Calculations on a Rh-for-Ga substitution in beta-Ga2O3 (at the Ga site with 6 O neighbors (average distance 2.00 Å), spin moment 1 μB in the +1 charge state and 0 μB in the 0 charge state) with HSE06 (remark: the host also self-traps holes; such values missed their lab check) yield a luminescence band width at 0 K for capture of a hole by the defect with charge 0 of 0.51 eV.
With HSE06, we obtain for N on O's site next to Ta on Hf's site in monoclinic HfO2 (space group P21/c) (on the O site with 3 Hf neighbours at a mean 2.08 Å, net spin 1 μB at charge +3 and 0 μB at charge +2, in a metastable form at charge +2) (remark: one charge is never the lowest (negative U); the pair isn't bound at some charges; such values missed their lab check) a free-to-bound emission linewidth at 0 K (electron capture in charge state +3) of 0.55 eV.